Simulation summary

compound; symmetry; case; method; remark; result
CaC2-I; I4/mmm, No. 139; -; DFT (PBE); -; "elastic constant C11 96.42 GPa; elastic constant C12 26.75 GPa; elastic constant C13 19.07 GPa; elastic constant C33 227.4 GPa; elastic constant C44 -1.42 GPa"
hexagonal Mg2Br3I; P-6m2, No. 187; -; PET-MAD-S 1.6 (machine-learned potential); -; "elastic constant C11 30.22 GPa; elastic constant C12 31.02 GPa; elastic constant C13 10.71 GPa; elastic constant C33 102.3 GPa; elastic constant C44 14.20 GPa"
cubic intermetallic MgRu2; Fd-3m, No. 227; -; SevenNet-0 (machine-learned potential); -; "elastic constant C11 163.7 GPa; elastic constant C12 170.8 GPa; elastic constant C44 43.07 GPa"
tetragonal potassium lanthanum hafnium sulfide KLaHf2S6; P4/mmm, No. 123; -; DFT (PBEsol); doubtful: the cell is unstable against strain in DFT; "elastic constant C11 166.7 GPa; elastic constant C12 30.11 GPa; elastic constant C13 44.48 GPa; elastic constant C33 184.4 GPa; elastic constant C44 -64.00 GPa"
MnAl; Pm-3m; -; PET-OMat-S (machine-learned potential); doubtful: the cell is unstable against strain in DFT; "elastic constant C11 149.1 GPa; elastic constant C12 149.4 GPa; elastic constant C44 118.5 GPa"
CdZnO2; P-6m2; on the lattice of MgZnO2; MACE-MPA-0 (machine-learned potential); -; "elastic constant C11 302.6 GPa; elastic constant C12 376.5 GPa; elastic constant C13 196.2 GPa; elastic constant C33 472.5 GPa; elastic constant C44 35.55 GPa"
tetragonal zinc tin oxide ZnSnO2; P4mm, No. 99; -; MACE-MPA-0+D3(BJ) (machine-learned potential); doubtful: the cell is unstable against strain in DFT; "elastic constant C11 101.2 GPa; elastic constant C12 63.90 GPa; elastic constant C13 6.50 GPa; elastic constant C33 17.69 GPa; elastic constant C44 -1.99 GPa"
hexagonal manganese aluminum arsenide Mn2AlAs3; P-6m2, No. 187; -; PET-OMat-S (machine-learned potential); -; "elastic constant C11 94.54 GPa; elastic constant C12 40.13 GPa; elastic constant C13 61.99 GPa; elastic constant C33 93.16 GPa; elastic constant C44 -18.93 GPa"
trigonal potassium erbium hydride KErH2; P-3m1, No. 164; -; MACE-MPA-0 (machine-learned potential); -; "elastic constant C11 77.58 GPa; elastic constant C12 21.48 GPa; elastic constant C13 -0.55 GPa; elastic constant C33 33.21 GPa; elastic constant C44 -2.61 GPa"
tetragonal sodium copper mercury telluride NaCuHgTe2; P-4m2, No. 115; -; PET-OMat-S (machine-learned potential); -; "elastic constant C11 51.58 GPa; elastic constant C12 19.75 GPa; elastic constant C13 25.32 GPa; elastic constant C33 50.98 GPa; elastic constant C44 -28.54 GPa"
cubic intermetallic AgSn2; Fm-3m, No. 225; -; DFT (r2SCAN); -; "elastic constant C11 81.00 GPa; elastic constant C12 56.00 GPa; elastic constant C44 -0.39 GPa"
BaZrTe3; P63/mmc; -; SevenNet-0 (machine-learned potential); -; "elastic constant C11 54.95 GPa; elastic constant C12 41.41 GPa; elastic constant C13 27.47 GPa; elastic constant C33 42.04 GPa; elastic constant C44 -6.08 GPa"
tetragonal strontium tin oxide SrSnO2; P4mm, No. 99; -; DFT (r2SCAN); doubtful: it relaxed to a cell whose proportions differ from the given one's by over 8%; "elastic constant C11 85.54 GPa; elastic constant C12 89.97 GPa; elastic constant C13 33.35 GPa; elastic constant C33 24.41 GPa; elastic constant C44 23.95 GPa"
W; Fm-3m; -; SevenNet-0 (machine-learned potential); doubtful: the cell is unstable against strain in DFT; "elastic constant C11 148.4 GPa; elastic constant C12 213.6 GPa; elastic constant C44 -59.48 GPa"
tetragonal magnesium tin oxide MgSnO2; P4mm, No. 99; -; rVV10; -; "elastic constant C11 98.21 GPa; elastic constant C12 75.25 GPa; elastic constant C13 8.00 GPa; elastic constant C33 17.60 GPa; elastic constant C44 -4.87 GPa"
hexagonal intermetallic Cu3Pb; P-6m2, No. 187; -; MACE-MPA-0 (machine-learned potential); -; "elastic constant C11 53.11 GPa; elastic constant C12 64.52 GPa; elastic constant C13 61.94 GPa; elastic constant C33 82.65 GPa; elastic constant C44 39.64 GPa"
cubic intermetallic Al3Sn; Pm-3n, No. 223; -; MACE-MPA-0 (machine-learned potential); doubtful: the cell is unstable against strain in DFT; "elastic constant C11 82.25 GPa; elastic constant C12 34.64 GPa; elastic constant C44 -35.03 GPa"
RuSi2; Fm-3m; -; SevenNet-l3i5 (machine-learned potential); doubtful: the cell is unstable against strain in DFT; "elastic constant C11 124.3 GPa; elastic constant C12 176.5 GPa; elastic constant C44 -203.8 GPa"
cubic TaSTe; F-43m, No. 216; -; DFT (PBEsol); doubtful: the cell is unstable against strain in DFT; "elastic constant C11 15.32 GPa; elastic constant C12 66.60 GPa; elastic constant C44 -10.00 GPa"
hexagonal yttrium aluminum arsenide Y2AlAs3; P-6m2, No. 187; -; PET-MAD-S 1.6 (machine-learned potential); -; "elastic constant C11 138.0 GPa; elastic constant C12 41.96 GPa; elastic constant C13 36.64 GPa; elastic constant C33 184.1 GPa; elastic constant C44 -171.0 GPa"
body-centered cubic Sn; -; -; SevenNet-l3i5 (machine-learned potential); -; "elastic constant C11 41.36 GPa; elastic constant C12 48.53 GPa; elastic constant C44 6.39 GPa"
tetragonal lead zinc sulfide PbZn4S5; I-4m2, No. 119; -; MACE-MPA-0 (machine-learned potential); -; "elastic constant C11 92.87 GPa; elastic constant C12 24.70 GPa; elastic constant C13 50.19 GPa; elastic constant C33 86.07 GPa; elastic constant C44 -146.8 GPa"
rhombohedral sodium nickel oxide Na2NiO6; R-3, No. 148; -; PET-OMat-S (machine-learned potential); doubtful: it relaxed to a cell whose proportions differ from the given one's by over 8%; "elastic constant C11 -9.15 GPa; elastic constant C12 72.07 GPa; elastic constant C13 32.35 GPa; elastic constant C33 58.34 GPa; elastic constant C44 -22.70 GPa"
tetragonal BaPd2CS; P4mm, No. 99; -; PET-MAD-S 1.6 (machine-learned potential); -; "elastic constant C11 48.22 GPa; elastic constant C12 100.8 GPa; elastic constant C13 37.40 GPa; elastic constant C33 74.77 GPa; elastic constant C44 14.12 GPa"
cubic Ti; Im-3m, No. 229; -; MACE-MPA-0 (machine-learned potential); doubtful: the cell is unstable against strain in DFT; "elastic constant C11 71.17 GPa; elastic constant C12 94.94 GPa; elastic constant C44 31.87 GPa"
face-centered cubic Mo; -; -; DFT (PBE); doubtful: the cell is unstable against strain in DFT; "elastic constant C11 100.9 GPa; elastic constant C12 307.4 GPa; elastic constant C44 -26.51 GPa"
cubic intermetallic MgPd3; Pm-3m, No. 221; in the MgPb3 lattice; EAM (force field); -; "elastic constant C11 -30.32 GPa; elastic constant C12 -18.89 GPa; elastic constant C44 1.26 GPa"
hexagonal Au6BSi2; P-62m, No. 189; -; PET-OMat-S (machine-learned potential); -; "elastic constant C11 57.28 GPa; elastic constant C12 68.64 GPa; elastic constant C13 55.11 GPa; elastic constant C33 207.3 GPa; elastic constant C44 -4.79 GPa"
tetragonal cadmium lead selenide Cd2PbSe3; I-4m2, No. 119; -; PBE+D3(BJ); doubtful: the cell is unstable against strain in DFT; "elastic constant C11 56.52 GPa; elastic constant C12 29.86 GPa; elastic constant C13 40.33 GPa; elastic constant C33 54.42 GPa; elastic constant C44 -90.26 GPa"
trigonal strontium titanium vanadium telluride Sr2TiVTe6; P-3m1, No. 164; -; MACE-MPA-0 (machine-learned potential); -; "elastic constant C11 45.15 GPa; elastic constant C12 31.50 GPa; elastic constant C13 20.92 GPa; elastic constant C33 33.94 GPa; elastic constant C44 -25.50 GPa"
trigonal Hf2N2O; P-3m1, No. 164; -; DFT (PBEsol); doubtful: the cell is unstable against strain in DFT; "elastic constant C11 361.8 GPa; elastic constant C12 228.7 GPa; elastic constant C13 144.9 GPa; elastic constant C33 225.1 GPa; elastic constant C44 106.9 GPa"
hexagonal aluminum indium gallium oxide Al2InGaO6; P-6m2, No. 187; -; DFT (PBEsol); -; "elastic constant C11 259.1 GPa; elastic constant C12 263.3 GPa; elastic constant C13 99.68 GPa; elastic constant C33 285.0 GPa; elastic constant C44 75.08 GPa"